bare W(110), reaction MoCl5 → MoCl4* + Cl* at a full inhibitor layer of iodoethane (bound by EtI → C2H4* + I* + ½ H2; 2.7 per nm²), less one molecule per cell,, 1.48 nm² cell, gas at 10 Pa by transition-state theory on optB88-vdW//r2SCAN+rVV10 (remark: not checked against measurements; an unconfirmed saddle; its electronic state is in doubt; the inhibitors move aside, over an unknown barrier; the reference layer relaxed to a lower form; with estimated vibrations) -> common logarithm of the rate coefficient for the reverse process (per second) at 400 °C 11.1